DFT results

DFT (r2SCAN) predicts that the (112) tetragonal Zr4TaAl3 surface (I4/mcm, tetragonal) has an E_surf of 2.1 J/m². r²SCAN+rVV10 gives the (211) chalcopyrite-type zinc tin antimonide surface an E_surf of 0.7 J/m². r²SCAN+rVV10 gives the (100) monoclinic Ba4InI3 surface (P2/c, monoclinic) an E_surf of 0.4 J/m². DFT (r2SCAN) predicts that the (102) surface of SrPb2O3 (Pnma) has an E_surf of 0.4 J/m². DFT (r2SCAN) predicts that the (101) tetragonal MgNi4Zn8 surface (I4/mmm, tetragonal) (without spin polarization) has an E_surf of 1.5 J/m². DFT (r2SCAN) gives the (01-1) triclinic Tc4Fe3Ga2 surface (P-1, triclinic) an E_surf of 2.4 J/m². DFT (r2SCAN) predicts that the (101) tetragonal Cs3Ca2Br7 surface (I4/mmm, tetragonal) has an E_surf of 0.2 J/m². DFT (r2SCAN) predicts that the (001) surface of YPd4Si2 (Pnma) has an E_surf of 1.3 J/m². DFT (r2SCAN) predicts that the (010) monoclinic Cu2MgSiTeSe3 surface (Cm, monoclinic) has an E_surf of 0.6 J/m². r²SCAN+rVV10 gives the (211) cubic ordered Cd0.75Zn0.25Se surface (P-43m, cubic) an E_surf of 0.7 J/m². DFT (r2SCAN) predicts that the (001) monoclinic Y3NiRh surface (P21/m, monoclinic) (without spin polarization) has an E_surf of 1.1 J/m². DFT (r2SCAN) predicts that the (110) orthorhombic ScWB4 surface (Pbam, orthorhombic) has an E_surf of 2.8 J/m². DFT (r2SCAN) predicts that the (112) tetragonal BaAg2Ge2 surface (I4/mmm, tetragonal) has an E_surf of 0.7 J/m². DFT (r2SCAN) predicts that the (111) tetragonal BiThTe surface (P4/nmm, tetragonal) has an E_surf of 0.5 J/m². DFT (r2SCAN) gives the (011) orthorhombic NaCuTiS3 surface (Pnma, orthorhombic) an E_surf of 0.5 J/m². DFT (r2SCAN) predicts that the (101) monoclinic TiGe11N16 surface (Pm, monoclinic) (remark: may be polar) has an E_surf of 1.6 J/m². DFT (r2SCAN) predicts that the (110) tetragonal Ag2InBS4 surface (I-4, tetragonal) has an E_surf of 0.4 J/m². DFT (r2SCAN) predicts that the (111) tetragonal Ti3Pd7 surface (P4/mmm, tetragonal) has an E_surf of 1.7 J/m². DFT (r2SCAN) gives the (102) tetragonal ZnBe3Se4 surface (I-42m, tetragonal) an E_surf of 0.5 J/m². DFT (r2SCAN) predicts that the (111) facet of orthorhombic Mg2AlO2(BO3) (Pbam, orthorhombic) has an E_surf of 1.2 J/m². DFT (r2SCAN) gives the (31-1) monoclinic Cu4ZnGe2S7 surface (Cc, monoclinic) (remark: may be polar) an E_surf of 0.5 J/m². DFT (r2SCAN) gives the (10-10) hexagonal ZrNbNi6 surface (P-6m2, hexagonal) (without spin polarization) an E_surf of 2.3 J/m². DFT (r2SCAN) gives the (100) monoclinic YGa7Al24N32 surface (Cm, monoclinic) an E_surf of 2.0 J/m². DFT (r2SCAN) predicts that the (0001) hexagonal Zr5Sn3S surface (P63/mcm, hexagonal) has an E_surf of 1.5 J/m².